KLuTe2 (space group R-3m) by LDA => electron effective mass 0.42 m_e
C6H6N2O2Te (space group P-1) by HSE06+D3(BJ) => electron effective mass 2.12 m_e
NaIrS2 (space group P-3m1) by WC => electron effective mass 0.37 m_e
LaAlGa2O6 (space group R-3) by r²SCAN => electron effective mass 0.44 m_e
C6H14Cl2N2O2Zn (space group P-1), at 3 GPa by rVV10 (remark: doubtful) => electron effective mass 4.06 m_e
guanajuatite (bismuth(III) selenide), +1.5% biaxial strain in the (001) plane by r²SCAN => electron effective mass 0.31 m_e [measured: unstrained Bi2Se3 (R-3m): electron mass 0.155 m_e]
In2O3 (space group Cmc21) by r²SCAN => electron effective mass 0.29 m_e [measured: In2O3 (cubic, Ia-3): electron mass 0.3 m_e]
gaspéite (nickel carbonate), +2% uniaxial strain along [1-100] by LDA+U (remark: not the ground state; doubtful) => electron effective mass 2.66 m_e
Ba2Cu2Cd2Te5 (space group P1), at 0.5 GPa by GGA-PBEsol => electron effective mass 0.35 m_e
MgCd2Zn3Te6 (space group P3m1) by GGA-PBEsol => electron effective mass 0.09 m_e
krypton (space group P6_3/mmc) by r2SCAN+rVV10 => electron effective mass 0.44 m_e [measured: Kr (solid, Fm-3m): electron mass 0.5 m_e (from Wannier series of methyl iodide impurity, impurity absorption spectra)]
MnNiSe2O8 (space group P-3m1) by mTASK (remark: not the ground state; doubtful) => electron effective mass 3.73 m_e
Rb2TeBr2Cl2I2 (space group C2/m), -4.5% uniaxial strain along [010], other dimensions held by r²SCAN (remark: doubtful) => electron effective mass 0.45 m_e
Cu2MnHfS4 (space group I-42m), +2% biaxial strain in the (010) plane, other dimensions held by r²SCAN => electron effective mass 1.20 m_e
alpha-carbon tetrafluoride, at 1.5 GPa by optB86b-vdW => electron effective mass 0.67 m_e
RbCuF6 (space group R-3) by GGA-PBEsol (remark: doubtful: two programs disagree under PBEsol) => electron effective mass 4.97 m_e